Compound & Space group & System & Theory & Remark & Result \\
\hline
amorphous Al2O3 between TiN(001) electrodes with 5.2 more O per nm² & - & added O atom (bonded to 6 Ti at 2.17 to 2.21 Å; 4.3 Å into the electrode from the electrode's outer plane) at O on N's site (4.3 Å into the electrode from the electrode's outer plane) in a stack & PBEsol ΔSCF on r2SCAN geometries & atoms' shifts narrowly missed their lab check; one small model of the interface; the stack has a lower, rebuilt form; the shift's zero is unsure by a few tenths of an eV; includes this model's interface dipole & core-level O 1s binding-energy shift (relative to the mean line 3 to 5.5 Å from the metal in the amorphous Al2O3 without the defect) 0.75 eV; initial-state part of the O 1s shift (relative to the mean line 3 to 5.5 Å from the metal in the amorphous Al2O3 without the defect) 2.44 eV; final-state (screening) part of the O 1s shift (relative to the mean line 3 to 5.5 Å from the metal in the amorphous Al2O3 without the defect) -1.69 eV \\
octafluorocyclobutane adsorbed on fluorinated bixbyite In2O3(111), with 3.4 bridging F per nm² & - & coverage 0.56 per nm², intact & r2SCAN+rVV10 & not checked against measurements & adsorption energy (negative if bound) -0.61 eV \\
diamond cubic elemental silicon & No. 227 & interstitial fluorine atom neighboring carbon on a lattice site, net spin 1 μB at charge 0 and 0 μB at charge -1, in a metastable form at charge -1 & r2SCAN & one charge is never the lowest (negative U); one charge would lose its carrier to a band; this method missed its lab check & transition level above valence band (0/-1) 0.95 eV; transition level below conduction band (0/-1) -0.17 eV \\
a-SiO2/a-InGaZnO4 stack & - & O atom (bonded to 2 Ga at 1.83 Å with an angle of 139°; 2.9 Å from the defect's centre; 3.0 Å into the amorphous InGaZnO4 from the interface) at an O vacancy with 2 N in place of 2 O beside it (charge 0; 1.0 Å into the amorphous InGaZnO4 from the interface) in a stack & r2SCAN ΔSCF on HSE06 geometries & atoms' shifts narrowly missed their lab check; one small model of the interface; includes a wider rearrangement of the stack & core-level O 1s binding-energy shift (relative to the mean line inside the amorphous InGaZnO4 without the defect) -0.27 eV \\
amorphous Ga-Zn-O with Ga:Zn = 1:1 & - & O atom (bonded to 2 Ga and 1 Zn; to 1 Ga and 2 Zn without the defect; 1.81 Å from the defect) at an O vacancy with one H 2.8 Å away (charge -1; as H on metal; the missing O was bonded to 2 Ga and 1 Zn; the metals nearest to the vacant site are Ga at 1.5 Å, Zn at 1.9 Å, Ga at 2.1 Å, Zn at 3.3 Å and Ga at 3.4 Å) & LAK on r2SCAN geometries & such values missed their lab check; a learned potential made the glass; metals trap two of the electrons & quadrupole coupling C_Q of ¹⁷O 4.20 MHz \\
single-layer PtSe2 stacked on polar single-layer CuGaP2Se6 & - & √3×√3 on 1×1 cells, rotated by 30°, the polar layer strained to fit, the polar layer's dipole away from PtSe2, which lies on its side without the Cu & r2SCAN+rVV10 & not checked against measurements & interlayer binding energy 17.24 meV/Å²; interlayer spacing between the facing atomic planes 3.150 Å; electrostatic potential step (vacuum above minus below) -0.517 V; electron transfer from the polar layer to PtSe2 5.29 ×10¹² cm⁻² \\
Ni2Si & Pnma & neutral Ni vacancy, rich limits set by the pure elements or spontaneous vacancies, ignoring other compounds & RPBE on r2SCAN geometries & not checked against measurements & formation energy (Ni-rich) 1.13 eV; formation energy (Si-rich) 0.36 eV \\
amorphous In-Ga oxide (In:Ga = 1:2) & - & In atom (bonded to 6 O at 2.11 to 2.29 Å), defect-free, quenched sample 7 & LAK on r2SCAN geometries & such values missed their lab check, which had only other elements; a learned potential made the glass & quadrupole coupling C_Q of ¹¹⁵In 106 MHz \\
α-gallium mononitride & - & gallium vacancy neighboring calcium replacing gallium, net spin 1 μB at charge -1 and 2 μB at charge -2, in a metastable form at charge -2 & DD-r2SCAN & one charge is never the lowest (negative U); the pair isn't bound at some charges; from an extrapolated curve; such barriers missed their lab check, and real ones can be far lower & Marcus capture barrier (electron capture at charge -1) 0.09 eV; classical capture barrier from the configuration-coordinate curves (hole capture at charge -2) 1.77 eV; Marcus capture barrier (hole capture at charge -2) 1.21 eV \\
gaseous MoCp2Cl & - & name: chlorobis(cyclopentadienyl)molybdenum & G0W0@ωB97X-D3(BJ)//ωB97X-D3(BJ) & not checked against measurements & binding energy of occupied level 13 (counted from the highest, with levels of like energy grouped) 14.0 eV; binding energy of occupied level 14 (counted from the highest, with levels of like energy grouped) 14.1 eV; binding energy of occupied level 15 (counted from the highest, with levels of like energy grouped) 14.3 eV; binding energy of occupied level 16 (counted from the highest, with levels of like energy grouped) 17.8 eV; binding energy of occupied level 17 (counted from the highest, with levels of like energy grouped) 18.2 eV; binding energy of occupied level 18 (counted from the highest, with levels of like energy grouped) 18.5 eV \\
monoclinic hafnium(IV) oxide & No. 14 & tantalum replacing hafnium neighboring aluminum replacing hafnium, in its lowest form at each charge & r2SCAN & the pair may not be bound; its two charges lie on unlike sites or axes; not checked against measurements & transition level above valence band (-1/-2) 4.56 eV; pressure coefficient of the transition level's height above the valence band (-1/-2) 25 meV/GPa; pressure coefficient of the transition level's depth below the conduction band (-1/-2) -19 meV/GPa \\
zinc-blende gallium monoarsenide & - & platinum replacing gallium, charge 0, spin 3/2, about Td symmetry, nucleus: Ga with 4 As at 2.45 Å, 6.94 Å from the atom with the most spin, mean of 12 alike & DD-PBE0 on HSE06 geometries & the ground state is unsure; the isotropic part lacks core polarization & isotropic ⁶⁹Ga hyperfine coupling a -2.23 MHz; axial ⁶⁹Ga hyperfine coupling b (A∥ = a + 2b) 0.06 MHz \\
bulk GaP (F-43m) in which 3.12% of the phosphorus sites are occupied by selenium (impurity density 7.7×10²⁰ cm⁻³) & - & periodic array of neutral dopants, at the undoped r2SCAN lattice, no spin-orbit coupling & LAK on r2SCAN geometries & the same calculation in HSE06 missed its lab check & calculated change in the band gap (undoped host with as many electrons in jellium) 0.000 eV \\
surface of amorphous InGaZnO4, initially bare, with 6.0 HBr per nm² added & - & recoil ejection of Br from the surface, kick along the outward normal to the Br atom, which has 1 Br-Zn bond to the surface and is outermost, 1.16 nm² cell at 0 K, one trajectory after a recoil of 4.982 eV & r2SCAN molecular dynamics & a learned potential made the glass & rise of the Br (at 14.8 fs) 0.50 Å; rise of the Br (at 31.3 fs) 1.00 Å; rise of the Br (at 50.8 fs) 1.52 Å; rise of the Br (at 73.3 fs) 2.02 Å; rise of the Br (at 100.3 fs) 2.52 Å; rise of the Br (at 131.8 fs) 3.01 Å \\
α-cristobalite SiO2(101) with a single-silanol density of 4.9 nm⁻² & - & band of the O-H stretch of hydrogen-bonded OH bonded to Hf and Si (one mode per cell) at the reacting site before the step O-HfI3* + H2S → O-HfI2(SH)* + HI (earlier: HfI4 binds at O-H and loses I as HI), 1.6 nm² cell & r2SCAN+rVV10 & - & mean length of the stretching bonds 0.980 Å; Cartesian force constant between the bond's two atoms (along the bond) 41.9 eV/Å²; hydrogen-bond length from H to O 2.10 Å \\
amorphous InGaZnO_x (In/Ga/Zn molar ratio 1/1/2) & - & O atom (neighbours Zn at 1.90 Å (which has 3 O), Ga at 1.90 Å (4 O), Zn at 2.02 Å (4 O); 3.12 Å from the defect) at an O vacancy with one H 3.7 Å away (charge -1; as H on metal; the missing O was bonded to 2 Ga and 1 Zn; the metals nearest to the vacant site are Zn at 1.4 Å, In at 1.9 Å, Zn at 2.3 Å, Ga at 3.0 Å and Zn at 3.3 Å) & HSE06 ΔSCF on r2SCAN geometries & not checked against measurements; a learned potential made the glass; metals trap two of the electrons, and in HSE06 such forms are almost never as stable as charge +1; without the cell's charged background, about 0.2 eV higher per unit of positive charge & core-level O 1s binding-energy shift (relative to its element's mean in the defect-free film) 0.01 eV \\
gaseous CoCp(NH3) & - & name: ammine(cyclopentadienyl)cobalt & CCSD(T)//ωB97X-D3(BJ) & not checked against measurements; a structure keeps a stray imaginary mode; the ion is at best metastable; a dipole-bound anion wouldn't show in this basis & adiabatic electron affinity (the anion is in loosely held pieces) -0.60 eV \\
LaF3(0001) & - & ligand transfer F* + SiI4 → I* + SiFI3, which hands I to a top La atom (originally bonded to 9 F), 1.33 nm² cell & r2SCAN+rVV10 & not checked against measurements & adsorption energy before reaction (negative if bound) -0.78 eV \\
amorphous indium gallium tin oxide (In:Ga:Sn = 4:1:1 in atomic ratio) with interstitial hydrogen & - & 155-atom sample no. 2, Fermi level at the conduction band minimum, against ½H2 & DD-PBE0 & a learned potential made the glass; the activation energy is too high, to judge by measurements on In-Ga-Zn oxides & lowest formation energy plus long-range migration barrier (charge +1) 0.10 eV \\
perovskite-type BaZrO3 with 2 In on the Zr sublattice and 1 vacancy on the O sublattice per 8 formula units & - & lowest arrangement found, stress-free, space group Pmm2 & PBEsol & not checked against measurements & lowest zone-center optical phonon (39-atom cell, no LO-TO splitting) 41 cm-1; highest zone-center optical phonon (39-atom cell, no LO-TO splitting) 778 cm-1 \\
rutile TiO2 & P42/mnm & Fe on Ti's site, net spin 4 μB at charge +2 and 3 μB at charge +1 & HISS & one charge is never the lowest (negative U); the spin is unsure; a lower electronic state was found; depends on the cell's size; such values missed their lab check & relaxation energy (charge +2, from the geometry of charge +1) 1.13 eV; Huang Rhys factor (charge +2, from the geometry of charge +1) 27; effective phonon energy (charge +2, along the +2/+1 configuration coordinate) 36 meV; relaxation energy (charge +1, from the geometry of charge +2) 1.18 eV; Huang Rhys factor (charge +1, from the geometry of charge +2) 29; effective phonon energy (charge +1, along the +2/+1 configuration coordinate) 36 meV \\
cubic indium monophosphide & No. 216 & interstitial hydrogen atom neighboring boron replacing indium, charge +1, C3v symmetry, local vibrational mode: the 5th highest of 10, mostly of atoms other than the defect's H and B & r2SCAN & - & harmonic wavenumber 369 cm-1; harmonic wavenumber (¹⁰B in place of ¹¹B at the defect's B) 369 cm-1 \\
the reaction Co(iPr-amd)* → Co(CH3CH(CH3)NC(CH2)NCH(CH3)CH3)* + H* on Co/Si-terminated CoSi2(110) & - & iPr-amd: N,N'-diisopropylacetamidinate & rev-vdW-DF2 & this method missed its lab check; a much lower path may exist & activation barrier from the adsorbed reactant 1.66 eV \\
the gas-phase oxidative addition Ru(CH2CHCH2)2 + NH3 → RuH(CH2CHCH2)2(NH2) & - & - & ωB97X-D3(BJ) & - & N-H distance (broken bond, in the product) 2.65 Å; N-H Mayer bond order (broken bond, in the product) 0.05; Ru-N distance (new bond in the product) 1.94 Å; Ru-N Mayer bond order (new bond in the product) 0.96; Ru-H distance (new bond in the product) 1.54 Å; Ru-H Mayer bond order (new bond in the product) 0.91 \\